Calculated properties

Fe6Co, (11-20) film, t_film ≈ 10 Å, surface ∥ parent {321}_cubic, outermost Fe → Al
functional: r²SCAN
theoretical band gap: 0.00 eV